Q: What does rev-vdW-DF2 give for Zr adatom on free-standing monolayer 2H-WS2 (remark: such values missed their lab check)?
A: The (+/2+) level relative to the valence band maximum is -0.04 eV, the (+/2+) level's depth below the conduction band minimum is 1.91 eV and the (+2/+1) charge transition level relative to the vacuum level is -5.97 eV.